First-principles data

We ran r2SCAN + spin-orbit coupling on hole transport in c-In2O3 (remark: The holes are so heavy that they may hop rather than move in bands, which the calculation assumes) and found that its thermopower S with 1e+18 carriers/cm³ at 600 K is 861 uV/K, its thermopower S with 1e+19 carriers/cm³ at 600 K is 663 uV/K, its thermopower S with 1e+20 carriers/cm³ at 600 K is 464 uV/K and its thermopower S with 1e+21 carriers/cm³ at 600 K is 266 uV/K. When electron carriers in monoclinic Al(SO4)(OH) (space group C2/c, #15) is calculated with HSE06 + spin-orbit coupling, the thermopower S with 1e+18 carriers/cm³ at 600 K is -490 uV/K, the thermopower S with 1e+19 carriers/cm³ at 600 K is -294 uV/K and the thermopower S with 1e+20 carriers/cm³ at 600 K is -121 uV/K.